Simulation summary

Q: What does r²SCAN give for Ca₂Pt₂In (space group Immm, No. 71)?
A: The incompressibility is 83 GPa.

Task: estimate the LMBJ result for Y₂ScGaN₄ (space group Cmmm, No. 65).
Answer: harmonic mean of the directional hole effective masses 0.450 m0

Task: estimate the PBEsol+DMFT result for Fe₃Co₂ (space group P3̄m1, No. 164).
Answer: calculated VBM–CBM gap 0.00 eV

Task: estimate the r²SCAN result for PbSn₂Se₃ (space group Immm, No. 71) (+2.25% biaxial strain in the (001) plane).
Answer: calculated VBM–CBM gap 0.00 eV